ωB97M-V/SMD//B3LYP-D4 with 12 explicit outer waters gives the ligand exchange reaction [TiO(H₂O)₅]²⁺ + C₉H₇NO → [TiO(C₉H₇NO)(H₂O)₄]²⁺ + H₂O in water (ligand, in any protonation state: 8-hydroxyquinolinate) (remark: not checked against measurements, and ωB97M-V/SMD's mean absolute error on binding constants is 2.5 log units) a log K at 25 °C of 7.4 and a ΔG° of reaction at 25 °C of -42.0 kJ/mol. ωB97M-V/C-PCM//B3LYP-D4 with no outer waters gives the aqueous-phase ligand exchange between [Pt(OH)₄(H₂O)₂] and C₆H₅N₃ yielding [Pt(C₆H₅N₃)(OH)₄(H₂O)] + H₂O (ligand, in any protonation state: benzotriazole) (remark: not checked against measurements, and ωB97M-V/SMD's mean absolute error on binding constants is 9.3 log units) a log K at 25 °C of 7.5. r2SCAN-D4/SMD//B3LYP-D4 with 12 explicit outer waters predicts that the aqueous-phase ligand exchange between [Sn(H₂PO₄)(OH)₃(H₂O)₂] and H₃PO₄ yielding [Sn(H₂PO₄)₂(OH)₂(H₂O)₂] + H₂O (ligand, in any protonation state: phosphate) (remark: not checked against measurements, and ωB97M-V/SMD's mean absolute error on binding constants is 2.5 log units) has a log K at 25 °C of 0.5. DLPNO-CCSD(T)/CBS//B3LYP-D4 plus ωB97M-V/SMD solvation with no outer waters predicts that the binding of C₄H₆O₅ to aqueous [Ge(OH)₅]⁻, giving [Ge(C₄H₄O₅)(OH)₃]⁻ with release of 2 H₂O (ligand, in any protonation state: L-malate) (remark: not checked against measurements, and ωB97M-V/SMD's mean absolute error on binding constants is 9.3 log units) has a log K at 25 °C of 12.4. ωB97M-V/C-PCM//B3LYP-D4 with no outer waters gives the aqueous equilibrium [Hf(OH)4(H2O)2] + C4H4O4 + H2O ⇌ [Hf(C4H2O4)(OH)2(H2O)5] (ligand, in any protonation state: maleate) (remark: not checked against measurements, and ωB97M-V/SMD's mean absolute error on binding constants is 9.3 log units) a log K at 25 °C of 2.9. DLPNO-CCSD(T)/CBS//B3LYP-D4 plus ωB97M-V/SMD solvation with no outer waters gives the reaction of [TiO(OH)₄]²⁻ with C₆H₅NO₂ in water to give [TiO(C₆H₄NO₂)(OH)₃]²⁻ and H₂O (ligand, in any protonation state: picolinate) (remark: not checked against measurements, and ωB97M-V/SMD's mean absolute error on binding constants is 9.3 log units) a log K at 25 °C of 9.8. PBE0-D3(BJ)/SMD//B3LYP-D4 with no outer waters gives the aqueous equilibrium [Zr(OH)4(H2O)2] + C6H9NO6 ⇌ [Zr(C6H6NO6)(OH)(H2O)3] + 2 H2O (ligand, in any protonation state: nitrilotriacetate) (remark: not checked against measurements, and ωB97M-V/SMD's mean absolute error on binding constants is 9.3 log units) a log K at 25 °C of 20.9. r2SCAN-D4/SMD//B3LYP-D4 with no outer waters predicts that the aqueous-phase ligand exchange between [Pt(OH)₄(H₂O)₂] and CH₃N₅ yielding [Pt(CH₃N₅)(OH)₄(H₂O)] + H₂O (ligand, in any protonation state: 5-aminotetrazolate) (remark: not checked against measurements, and ωB97M-V/SMD's mean absolute error on binding constants is 9.3 log units) has a log K at 25 °C of 8.5. PBE0-D3(BJ)/SMD//B3LYP-D4 with no outer waters predicts that the binding of C₆H₅NO₂ to aqueous [TaO(OH)₄(H₂O)]⁻, giving [TaO(C₆H₄NO₂)(OH)₃]⁻ with release of 2 H₂O (ligand, in any protonation state: picolinate) (remark: not checked against measurements, and ωB97M-V/SMD's mean absolute error on binding constants is 9.3 log units) has a log K at 25 °C of 8.9. LC-ωPBE-D3(BJ)/SMD//B3LYP-D4 with no outer waters predicts that the complexation reaction [Ge(H₂SiO₄)(OH)₄]²⁻ + H₄SiO₄ = [Ge(H₃SiO₄)₂(OH)₄]²⁻ in water (ligand, in any protonation state: silicate) (remark: not checked against measurements, and ωB97M-V/SMD's mean absolute error on binding constants is 9.3 log units) has a log K at 25 °C of 4.0. ωB97M-V/C-PCM//B3LYP-D4 with no outer waters gives the aqueous-phase ligand exchange between [Pt(OH)₄(H₂O)₂] and C₅H₈O₂ yielding [Pt(C₅H₇O₂)(OH)₃(H₂O)₂] + H₂O (ligand, in any protonation state: acetylacetonate) (remark: not checked against measurements, and ωB97M-V/SMD's mean absolute error on binding constants is 9.3 log units) a log K at 25 °C of 8.3.